formula; space group; case; method; remark; result
shorted SrRuO3(001)/PbZr0.5Ti0.5O3(001)/SrRuO3(001) MFM stack (tetragonal P4mm ferroelectric, SrO electrode termination); -; 17 cation planes thick, ending in (Zr,Ti)O2, ordered alloy, cubic perovskite SrRuO3 strained to fit the film, abrupt single-domain model; spin-polarized r2SCAN+rVV10 on geometries relaxed without spin; "the same calculation in HSE06 missed its lab check; sensitive to spin; a band edge is near the Fermi level in r2SCAN+rVV10, so carriers may spill into the film"; "electron barrier (interface that the polarization points away from) 2.37 eV; electron barrier (interface that the polarization points toward) -0.03 eV; hole barrier (interface that the polarization points away from) 0.47 eV; hole barrier (interface that the polarization points toward) 2.87 eV"
gaseous NbEtCl4; -; name: tetrachloro(ethyl)niobium; ωB97M-V//ωB97X-D3(BJ); -; "Nb 4d share of the extra electron's orbital in the relaxed anion 72 %; Cl 3p share of the extra electron's orbital in the relaxed anion 21 %; share of the extra electron's orbital in the relaxed anion that lies outside the free atoms' occupied shells 6 %; root-mean-square radius of the extra electron's orbital in the relaxed anion 1.6 Å"
β-Si3N4(0001) with 6.0 F and 6.0 NH per nm²; -; "C atom (in CH3; bonded to 3 H, and to Si of the surface) of reacted AlMe2(OiPr) (split into C4H10AlFO (with F from the slab, on F) and CH3 (on Si)), coverage = 0.67/nm2"; r2SCAN ΔSCF on r2SCAN+rVV10 geometries; "its lab check passed, but had no case like this; other products may be lower"; core-level C 1s binding energy (from the vacuum level of the adsorbate-free surface, calibrated to one measured line) 289.19 eV
hexagonal La2O3; P-3m1; interstitial Ni; DD-RSH-CAM; "a lower state may be missing; a further charge may be stable; this method missed its lab check"; highest stable charge 4 e
α-Al2O3; R-3c; interstitial O, net spin 2 μB at charge +2 and 1 μB at charge +1; DFT-HSE06; "the same atoms are lower as another defect; the spin is unsure; such energies were too low in their lab check"; "vertical emission energy if radiative (electron capture at charge +2) 6.42 eV; vertical photoionization energy (hole release from charge +2) 1.70 eV"
an interstitial O2 molecule in amorphous In-Ga-Zn oxide (In:Ga:Zn = 4:2:3); -; at a site beside a void where it rests at charge 0 as a triplet O2 molecule, with O bonded to Zn at 2.35 Å, and O bonded to Zn at 2.41 Å; DFT-r2SCAN; "a learned potential made the glass; not checked against measurements, and a related check on crystals missed; one site in one model"; transition level below conduction band (0/-1) 0.20 eV
SiBrCH3* dissociation to CH3* + SiBr* on NbSi2(10-12)-Si; -; -; optB88-vdW//rev-vdW-DF2; the same calculation in rev-vdW-DF2 missed its lab check; activation barrier from the adsorbed reactant 1.21 eV
Mo(N(CH3)2)4 adsorbed on Mo(110); -; -; rev-vdW-DF2; "this method missed its lab check on binding energies; some starts fell apart, so it may be short-lived"; "harmonic free energy of adsorption at 10 Pa (200 °C) -2.27 eV; harmonic free energy of adsorption at 10 Pa (300 °C) -1.90 eV; harmonic free energy of adsorption at 10 Pa (400 °C) -1.54 eV"
NiAl (210) surface; Pm-3m; off-axis (110), non-reconstructed, step termination of second-lowest PBEsol energy at midpoint μ, min. coordination 8 at Ni, Al deficiency of 0.5 atoms/period after accounting for bulk and terraces; DFT-PBEsol; not checked against measurements; surface energy (chemical potentials midway between the pure elements' limits) 2.53 J/m2
bond cleavage in MoO2(NH3)* yielding MoO2(NH2)* and H* on the Mo/N-terminated (001) facet of β-phase Mo2N; -; -; harmonic transition-state theory on r2SCAN+rVV10//rev-vdW-DF2; the same calculation in rev-vdW-DF2 missed its lab check on barriers; "log10 of the forward rate constant in s⁻¹ (200 °C) -2.0; log10 of the forward rate constant in s⁻¹ (300 °C) 0.4; log10 of the forward rate constant in s⁻¹ (400 °C) 2.1; log10 of the backward rate constant in s⁻¹ (300 °C, per site at unit coverages) -2.5"
the gas-phase silylation Cu(Me-amd) + Si2H6 → Cu(SiH3) + SiH3N(C(CH3)(NCH3))(CH3); -; Me-amd: N,N'-dimethylacetamidinate; r2SCAN-D4 on a saddle from the learned potential OrbMol-v2; "not checked against measurements; DFT didn't confirm this saddle"; transition-state electronic energy relative to the separated reactants (singlet path) -102.6 kJ/mol
Al3Sc; Pm-3m; Pd incorporated on the Sc sublattice (PdSc); DFT-r2SCAN; -; "Bader charge of Pd -2.25 e; magnetic moment of Pd 0.0 μB; relaxation volume -1.3 Å³; shortest Pd-Al distance 2.51 Å"
the gas-phase dissociative ionization e⁻ + [CuI]2 → CuI⁺ + CuI + 2 e⁻; -; -; B2GP-PLYP-D3(BJ)//ωB97X-D3(BJ); "not checked against measurements; includes a large, rough spin-orbit shift"; thermochemical threshold energy at 0 K 11.29 eV
La_Hf–V_O pair at the 180° domain wall lying in the (110) plane of the polar o-phase (Pca2₁) of Hf0.5Zr0.5O2; -; with the tetragonal pattern reversed and the polar layers in register, cations ordered in planes that alternate along c, charge +1, defect at (0, 0, 0) and (0.25, -0.25, 0.25) of the non-polar parent's cell, 3-fold O site, one defect per 74 Å² of wall, wall moving with oxygen crossing the cation plane; r2SCAN+rVV10; "not checked against measurements; depends on the cell's width"; barrier for the same area of wall without the defect 0.245 eV
amorphous HfO2 with 6.7 OH per nm²; -; "tricarbonyl(trimethylenemethane)ruthenium adsorbed on a full inhibitor layer of aniline (bound by aniline + OH* → C6H6N* + H2O; 4.2 per nm²), less one molecule per cell,, 1.19 nm² cell"; transition-state theory on optB88-vdW//r2SCAN+rVV10; "not checked against measurements; one patch of a glass that a learned potential made; with estimated vibrations"; "log10 of the rate constant of molecular desorption in s⁻¹ (150 °C) 10.5; log10 of the rate constant of molecular desorption in s⁻¹ (250 °C) 11.9; log10 of the rate constant of molecular desorption in s⁻¹ (350 °C) 12.8"
hydroxylated monoclinic ZrO2(-111), with 4.5 bridging OH per nm²; -; reaction O-H* + Hf(NMe2)4 → O-Hf(NMe2)3* + HNMe2 (Hf(NMe2)4 = tetrakis(dimethylamido)hafnium), 1.33 nm² cell, gas at 10 Pa; transition-state theory on r2SCAN+rVV10; "this method missed its lab check on sticking probabilities; includes a rearrangement of the surface"; "log10 of the net rate per site in s⁻¹, ignoring competing reactions (150 °C) 4.1; log10 of the net rate per site in s⁻¹, ignoring competing reactions (250 °C) 4.1; log10 of the net rate per site in s⁻¹, ignoring competing reactions (350 °C) 4.0; log10 of the net rate per site in s⁻¹, ignoring competing reactions (450 °C) 4.0"
amorphous InGaZnO4 surface with an OH density of 6.9 nm⁻²; -; "reaction HfCl4 → HfCl3* + Cl* at a full inhibitor layer of butanethiol (bound by BuSH + OH* → C4H9S* + H2O; 5.2 per nm²), less one molecule per cell,, cell footprint 1.16 nm²"; HSE06-D3(BJ)//r2SCAN+rVV10; "not checked against measurements; from a constrained structure, not a true saddle; one patch of a glass that a learned potential made; the slab has a lower form; the top may be a constrained point on the way into the layer"; "transition-state energy (relative to the separated reactants) -0.53 eV; shift of the transition-state energy by the inhibitor (inhibited less uninhibited surface, each at its best site) 1.33 eV"
D022 Al3Nb; -; D0_22 structure; RPBE; not checked against measurements; "product ρλ of resistivity and mean free path (constant mean free path, along a) 83.9 ×10⁻¹⁶ Ω m²; product ρλ of resistivity and mean free path (constant mean free path, along c) 57.5 ×10⁻¹⁶ Ω m²; product ρλ of resistivity and mean free path (constant mean free path, averaged over directions) 72.8 ×10⁻¹⁶ Ω m²"
CCC on Rh(111); -; -; rev-vdW-DF2; this method missed its lab check; formation energy (against CH4(g) and H2(g)) 5.15 eV
NH2* -> NH* + H* on PtSi(011) with Si termination, in the b < a < c setting; -; -; r2SCAN+rVV10//rev-vdW-DF2; the same calculation in rev-vdW-DF2 missed its lab check; activation barrier from the adsorbed reactant 2.00 eV
InP; -; F incorporated on the P sublattice (FP), neutral charge state, relaxed off-site F, interstitial-vacancy-like configuration; DFT-PBEsol; rough, as an atom is too loosely held to be harmonic; "on-site force constant of F (softest direction) 0.6 eV/Å²; on-site force constant of F (intermediate direction) 1.8 eV/Å²; on-site force constant of F (stiffest direction) 7.6 eV/Å²"
Si; -; substitutional Ag atom (AgSi), charge -2, spin 1/2, about C1 symmetry, nucleus: Si with 4 Si at 2.36 to 2.37 Å, 7.64 Å from the atom with the most spin; DD-PBE0 on HSE06 geometries; -; net spin on the atom (in its Voronoi cell) 0.029 electrons
elementary step O2* → 2 O* on the Si termination of tetragonal MoSi2(112) at a precoverage of 12.1 O nm⁻²; -; 1.24 nm² of surface per periodic cell; r2SCAN+rVV10//rev-vdW-DF2; "the same calculation in rev-vdW-DF2 missed its lab check on clean surfaces' barriers; the surface itself rearranges; it may split as it lands; the layer has a lower arrangement that the search missed; the layer rearranges into a higher form than its reference, and a lower one may exist; may include a further rebuilding of the surface; the path may rise further; only an estimate, as no saddle converged"; activation barrier from the adsorbed reactant 0.78 eV
oxygen vacancy after N addition in the near-interface region of Al2O3 (amorphous) on In2O3(001) (bixbyite); -; distance to interface 1: 4.7 Å, bixbyite In2O3 side; DFT-HSE06; "one site in one model; this method missed its lab check"; isotropic N-14 hyperfine coupling of the atom with the most spin (charge state +3) 20.9 MHz
wet-etch step in which F⁻(aq) cleaves the Si-Si bond of SiH2(OH)-Si(SiH3)(GeH3)2 (cluster model of SiGe); -; extra explicit waters: 3, etchant: 1 M, mechanism: associative; r2SCAN-D4/SMD//B3LYP-D4; this method missed its lab check; "Gibbs energy barrier at 25 °C (largest rise from the reactants or any minimum reached first) 48.5 kJ/mol; log10 of the Eyring rate per bond in s⁻¹ (25 °C, 1 mol/L of etchant) 4.3"
solid In2(tmeda)(Me)6; -; hypothetical P21/c molecular crystal with 2 formula units in the primitive cell, packing taken from the Ga analog; rev-vdW-DF2; "this method missed its lab check on differences between like compounds; the real compound may be bridged, and far less volatile"; change in zero-point energy on sublimation -6.4 kJ/mol
the gas-phase reaction SiEt(NMe2)3 → Si(NMe2)3 + Et; -; -; a collision-limit estimate on PBE0-D3(BJ); not checked against measurements; "log10 of an upper bound on the high-pressure rate constant in s⁻¹ (200 °C) -17.7; log10 of an upper bound on the high-pressure rate constant in s⁻¹ (300 °C) -11.0; log10 of an upper bound on the high-pressure rate constant in s⁻¹ (400 °C) -6.4"
Si-site-doped SiGe (F-43m) with 7.3×10²⁰ In atoms per cm³ (3.12% of that sublattice); -; periodically doped ordered alloy, neutral impurities, r2SCAN cell parameters from before doping, excluding SOC; LAK on r2SCAN geometries; not checked against measurements; dopant scattering potential for holes (rms matrix element times cell volume, between states 0.57 Å⁻¹ apart and 0.34 eV from the band edge) 130 eV Å³
amorphous SiO2 surface with an OH density of 4.1 nm⁻²; -; ZrCl4 adsorbed, 1.45 nm² slab cell, gas phase at 10 Pa; transition-state theory on r2SCAN+rVV10; "not checked against measurements; one patch of a glass that a learned potential made; the slab has a lower form"; log10 of the equilibrium fractional coverage by the intact molecule, ignoring reactions (250 °C) -1.7
B-Ta2O5; C2/c; H at an interstitial site (H_i); DFT-HSE06; "a lower state may be missing; a charge may not be stable; not checked against measurements"; "zero phonon line (hole capture at charge 0) 4.45 eV; relaxation energy (hole capture at charge 0) 0.73 eV; mean phonon energy (hole capture at charge 0) 92 meV; lower bound on the Huang Rhys factor (hole capture at charge 0) 7.9; classical barrier to nonradiative capture (hole capture at charge 0) 4.74 eV; emission peak if radiative (hole capture at charge 0) 3.72 eV"
gas-phase oxidative addition Rh(EtCp) + H2 → RhH2(EtCp); -; -; ωB97X-D3(BJ); -; "transition-state entropy at 298 K and 1 bar (relative to the separated reactants, triplet path, step 2 of 2) -113.1 J/(mol K); zero-point contribution to the transition-state enthalpy (relative to the separated reactants, triplet path, step 2 of 2) 7.4 kJ/mol"
O vacancy at the 180° domain wall on (10-10) in wurtzite ZnO; -; IDB* zigzag inversion boundary, net charge 0 on the defect, defect density on the wall 1 per 101 Å²; r2SCAN+rVV10; not checked against measurements; "binding energy to the wall (positive if they attract) 0.096 eV; size of its energy difference between the two domains 0.000 eV"